Calculated properties

crystal; symmetry; system; method; result; experiment
Na2CsBN2; I4/mmm; -; r2SCAN; volume 16.6 Å³ per atom; -
RuCa2Si; P4/nmm; (001) slab; r²SCAN+rVV10; surface energy 0.54 J/m^2; -
C in Ge(001) under Sb at Δμ = −0.08 eV; -; -; r2SCAN; "surface energy per unit area 0.311 J/m^2; mean surface stress 0.162 N/m; distance in μ from phase coexistence 0.75 eV; segregation energy E_seg -0.107 eV"; -
gamma-CuI; F-43m; -; HSE06+D3; heat of formation -0.27 eV atom⁻¹; formation enthalpy -67.78 kJ/mol (298 K)
IrGeAs; Pmn21; (110) slab; RPBE; H adsorption energy (RPBE) -0.47 eV; -
niobium-doped WS2 with a dopant concentration of 10^20.6 cm⁻³, grown at 1100 °C and anion share 0.3; -; -; VASP (PBEsol); "base-10 logarithm of the hole concentration per cm³ 20.60; log₁₀ solid solubility (cm⁻³) 20.65; dopant supersaturation -0.0339 eV"; -
ZrN electrode on the HfO2/SiO2 bilayer (2.3 nm/0.7 nm) with 2 aluminum and 1 zirconium atoms at the cap plane, 3 O-plane and 4 contact-plane sites unoccupied, and 2 oxygen atom(s) at the second plane; -; -; VASP (PBE); "threshold voltage (Vt) 0.335 V; channel sheet charge density 4.96 10¹²/cm²; effective work function φ_eff 4.55 eV"; -
BaSn2; P-3m1; (10-11) surface; PBE; vacuum work function 3.38 eV; -